DFT results

crystal	theory	remark	interior Al 2p3/2 BE (depth ≈ 4 Å, vs. E$_{vac}$, one-point calibration to experiment) [eV]
bare amorphous Al2O3	HSE06 ΔSCF on r2SCAN+rVV10 geometries	one small patch, and a learned potential made the glass; its calibration, in a metal, may not carry over	79.96